Simulation summary

r2SCAN predicts that a Zn atom (bonded to 3 O and 1 H; to 4 O without the defect; 1.73 Å from the defect) at an O vacancy holding one H (charge +1; as H on metal; the missing O was bonded to 1 In, 1 Ga and 1 Zn; nearest metals Ga at 1.6 Å, Zn at 2.1 Å, In at 2.5 Å, Zn at 3.0 Å and In at 3.6 Å) in amorphous InGaZnO4 of low density (5.24 g/cm³) (remark: such values missed their lab check; a learned potential made the glass) has a ⁶⁷Zn quadrupole coupling constant (C_Q) of 32.1 MHz and a quadrupolar asymmetry parameter η_Q of 0.27.